[HSE06 on r²SCAN geometries] a-InGaZnO4, O atom (bonded to 3 In and 1 Zn; 3.44 Å from the defect) at interstitial H (charge +1; as a hydroxyl; nearest metals Ga at 2.5 Å, In at 2.6 Å, In at 2.7 Å, In at 2.9 Å and Ga at 2.9 Å) (remark: such values missed their lab check; a learned potential made the glass; includes a lasting rearrangement of the glass): nuclear quadrupole coupling constant C_Q of ¹⁷O = -1.45 MHz
[HSE06 on r²SCAN geometries] a-Ga-Zn-O (cation ratio Ga:Zn = 1:5), O atom (bonded to 4 Zn; 3.05 Å from the defect) at an O vacancy (charge +2; the missing O was bonded to 4 Zn; nearest metals Zn at 2.1 Å, Zn at 2.3 Å, Zn at 2.3 Å, Zn at 2.4 Å and Zn at 2.9 Å) (remark: such values missed their lab check; a learned potential made the glass): nuclear quadrupole coupling constant C_Q of ¹⁷O = 1.74 MHz
[LAK on r²SCAN geometries] amorphous Ga-Zn oxide (Ga:Zn = 5:1), O atom (bonded to 2 Ga and 1 Zn at 1.82 to 1.96 Å), defect-free, quenched sample 1 (remark: such values missed their lab check; a learned potential made the glass): nuclear quadrupole coupling constant C_Q of ¹⁷O = 4.24 MHz
[HSE06 on r²SCAN geometries] a-In-Zn-O (cation ratio In:Zn = 1:3), O atom (bonded to 3 Zn at 1.85 to 1.94 Å), pristine structure from quench run 4 (remark: such values missed their lab check; a learned potential made the glass; the sign means little, as η is near 1): nuclear quadrupole coupling constant C_Q of ¹⁷O = 2.26 MHz
[LAK on r²SCAN geometries] In-Ga-Zn oxide (amorphous, 1:1:2 metal atomic ratio), O atom (bonded to 1 In, 1 Ga and 2 Zn; to 1 In, 1 Ga and 1 Zn without the defect; 3.74 Å from the defect) at an O vacancy holding two H (charge 0; as two H on metals; the missing O was bonded to 2 In and 2 Zn; nearest metals Zn at 2.1 Å, Zn at 2.2 Å, In at 2.2 Å, In at 2.5 Å and Zn at 3.5 Å) (remark: such values missed their lab check; a learned potential made the glass; the sign means little, as η is near 1): nuclear quadrupole coupling constant C_Q of ¹⁷O = 2.47 MHz
[DFT (r2SCAN)] In-Ga-Zn oxide (amorphous, 2:2:1 metal atomic ratio), O atom (bonded to 2 In and 1 Zn; 3.31 Å from the defect) at interstitial H (charge -1; as a hydroxyl; nearest metals Zn at 2.5 Å, In at 2.7 Å, Zn at 2.7 Å, In at 3.0 Å and Ga at 3.1 Å) (remark: such values missed their lab check; a learned potential made the glass; metals trap two of the electrons, and in HSE06 such forms are almost never as stable as charge +1): nuclear quadrupole coupling constant C_Q of ¹⁷O = 5.67 MHz, EFG tensor asymmetry = 0.24
[LAK on r²SCAN geometries] a-In-Ga-O (cation ratio In:Ga = 1:1), O atom (bonded to 2 In and 1 Ga at 1.80 to 2.22 Å), pristine structure from quench run 1 (remark: such values missed their lab check; a learned potential made the glass): nuclear quadrupole coupling constant C_Q of ¹⁷O = 3.68 MHz
[DFT (r2SCAN)] amorphous In-Ga-Zn oxide (In:Ga:Zn = 3:1:2), O atom (bonded to 1 In and 3 Ga at 1.95 to 2.26 Å), defect-free, quenched sample 2 (remark: such values missed their lab check; a learned potential made the glass): nuclear quadrupole coupling constant C_Q of ¹⁷O = 1.69 MHz, EFG tensor asymmetry = 0.63
[LAK on r²SCAN geometries] In-Ga-Zn oxide (amorphous, 3:1:1 metal atomic ratio), O atom (bonded to 3 In at 2.07 to 2.13 Å), pristine structure from quench run 1 (remark: such values missed their lab check; a learned potential made the glass): nuclear quadrupole coupling constant C_Q of ¹⁷O = -3.40 MHz
[DFT (r2SCAN)] a-In-Zn-O (cation ratio In:Zn = 2:1), O atom (bonded to 3 In and 1 Zn; 3.38 Å from the defect) at interstitial H (charge -1; as a hydroxyl; nearest metals In at 2.5 Å, Zn at 2.6 Å, In at 2.7 Å, In at 2.9 Å and In at 2.9 Å) (remark: such values missed their lab check; a learned potential made the glass; it may ionize in a larger cell; metals trap two of the electrons, and in HSE06 such forms are almost never as stable as charge +1; includes a lasting rearrangement of the glass): nuclear quadrupole coupling constant C_Q of ¹⁷O = 3.92 MHz, EFG tensor asymmetry = 0.12
[HSE06 on r²SCAN geometries] In-Ga-Zn oxide (amorphous, 5:1:6 metal atomic ratio), O atom (bonded to 1 In, 1 Ga and 2 Zn; 3.44 Å from the defect) at an O vacancy holding two H (charge +2; as one H on metal and a hydroxyl; the missing O was bonded to 3 In; nearest metals In at 2.0 Å, In at 2.3 Å, In at 2.6 Å, In at 2.9 Å and In at 3.3 Å) (remark: such values missed their lab check; a learned potential made the glass): nuclear quadrupole coupling constant C_Q of ¹⁷O = 2.54 MHz
[LAK on r²SCAN geometries] amorphous In2O3, O atom (bonded to 3 In; 3.28 Å from the defect) at interstitial H (charge -1; as a hydroxyl; nearest metals In at 2.5 Å, In at 2.5 Å, In at 2.6 Å, In at 2.8 Å and In at 2.8 Å) (remark: such values missed their lab check; a learned potential made the glass; it may ionize in a larger cell; metals trap two of the electrons, and in HSE06 such forms are almost never as stable as charge +1; includes a lasting rearrangement of the glass): nuclear quadrupole coupling constant C_Q of ¹⁷O = 3.65 MHz